{"formula": "Cu2SnSb", "sg": "R-3m, No. 166", "case": "lattice fixed to that of Au2SnSb", "xc": "HSE06", "density of states within about 0.2 eV of the Fermi level [states/eV per atom]": 0.425, "mean Fermi velocity [10⁵ m/s]": 9.954}